Computed values

With GGA-PBEsol, we obtain for trigonal Ir2CoLa6Ba3 (space group P-31m, No. 162) a DOS near EF (about ±0.4 eV) of 1.024 states/eV per atom, a GH of 10.75 GPa, a Young's modulus E in the Hill approximation of 27.91 GPa, an elastic tensor component C11 of 50.58 GPa, an elastic tensor component C12 of 20.44 GPa and an elastic tensor component C13 of 12.28 GPa.

Calculations on D022 Pt3V with GGA-PBEsol yield a DOS near EF (about ±0.2 eV) of 0.932 states/eV per atom, an average Fermi velocity of 3.087 10⁵ m/s, a spin polarization near EF of 26.45 %, a GH of 124.3 GPa, a Young's modulus E in the Hill approximation of 324.8 GPa and an elastic tensor component C11 of 390.0 GPa.

Calculations on Ti3NbSiC2 (space group Cmcm) with PET-MAD-S 1.6 (machine-learned potential) (remark: without LO-TO splitting) yield a highest Γ-point phonon frequency of 662 cm-1.

Calculations on trigonal Pb3Cl4Br2 (space group P-3m1, No. 164) with LDA (VWN) (remark: doubtful) yield a mh* (harmonic average over directions) of 2.166 m_e.

Calculations on hexagonal Mo2WSe6 (space group P-6m2, No. 187) (+1.5% isotropic strain within the (0001) plane) with HSE06+D3 yield a calculated energy gap of 1.35 eV.

With PET-OMat-S (machine-learned potential), we obtain for monoclinic IrTiHf2O8 (space group C2/m, No. 12) a cell volume per atom of 11.9 Å^3/atom.

Calculations on tetragonal MnGdSi (space group P4/nmm, No. 129) ((100) biaxial strain, ε∥ = +1%, ε⊥ = 0) with r2SCAN meta-GGA yield a DOS near EF (about ±0.2 eV) of 0.605 states/eV per atom, a spin polarization near EF of -30.84 % and a maximum site-projected spin moment of 6.927 μ_B.

With r2SCAN meta-GGA, we obtain for Ti3Al2Cu (space group P-3m1) a cell volume per atom of 15.5 Å^3/atom.